Computed values

We ran LAK on Ti₂VSi₃ (Amm2) (+1% biaxial strain parallel to (010)) and found that its electronic DOS in a window of about ±0.2 eV centered on the Fermi energy is 0.497 states/eV per atom.
We ran PBEsol on Co3Mo3Pt2 (Pmm2) and found that its electronic DOS in a window of about ±0.2 eV centered on the Fermi energy is 1.002 states/eV per atom, its near-EF spin polarization is 4.85 % and its highest spin magnetic moment among all atomic sites is 0.776 μB.
When Zr2MnIr2RhAl2 (P-4m2) is calculated with HSE06, the electronic DOS in a window of about ±0.2 eV centered on the Fermi energy is 0.053 states/eV per atom.
We ran r2SCAN on Zr6GaN (R-3) and found that its electronic DOS in a window of about ±0.2 eV centered on the Fermi energy is 0.831 states/eV per atom.
When Ta₅Pd₂ (I4/mmm) (+2.4% [100] uniaxial strain) is calculated with r2SCAN, the electronic DOS in a window of about ±0.2 eV centered on the Fermi energy is 0.822 states/eV per atom and the stress along the uniaxial loading direction (positive for tension) is 3.391 GPa.
We ran r2SCAN+rVV10 on Sc₂Mn₄SiGeC₂ (Amm2) (+4.5% shear deformation between [100] and [001]) and found that its electronic DOS in a window of about ±0.2 eV centered on the Fermi energy is 0.413 states/eV per atom, its near-EF spin polarization is -13.03 % and its highest spin magnetic moment among all atomic sites is 1.902 μB.
When CaSc2FeSe6 (R-3) is calculated with AM05+U+SOC, the electronic DOS in a window of about ±0.2 eV centered on the Fermi energy is 0.481 states/eV per atom, the highest spin magnetic moment among all atomic sites is 3.916 μB and the magnitude of the largest atomic orbital magnetic moment is 0.079 μB.
We ran r2SCAN on ZrTiVN₃ (P3m1) (+1.6% biaxial strain parallel to (0001)) and found that its electronic DOS in a window of about ±0.2 eV centered on the Fermi energy is 0.526 states/eV per atom, its E_strained − E_unstrained is 7.155 meV atom⁻¹ and its direction-averaged in-plane stress σip (positive for tension) is 6.814 GPa.
When rock-salt GaTe (Fm-3m) (+0.5% uniaxial strain along [110]) is calculated with PBEsol, the electronic DOS in a window of about ±0.2 eV centered on the Fermi energy is 0.386 states/eV per atom, the average band velocity magnitude at EF is 11.77 10⁵ m/s, the E_strained − E_unstrained is 0.055 meV atom⁻¹ and the stress along the uniaxial loading direction (positive for tension) is 0.232 GPa.
We ran r2SCAN on La₂Mn₂Al₂C (C2/m) and found that its electronic DOS in a window of about ±0.2 eV centered on the Fermi energy is 0.611 states/eV per atom, its near-EF spin polarization is 29.62 % and its highest spin magnetic moment among all atomic sites is 3.467 μB.
We ran HSE06 on NbCr3Al2C2 (P3m1) (-3% biaxial strain in the (0001) plane) (remark: doubtful: the average over energy may be far from the value at the Fermi level itself, and can even change the other way) and found that its electronic DOS in a window of about ±0.2 eV centered on the Fermi energy is 0.337 states/eV per atom.
We ran SCAN on Mn₂B (I4/mcm) and found that its electronic DOS in a window of about ±0.2 eV centered on the Fermi energy is 0.782 states/eV per atom.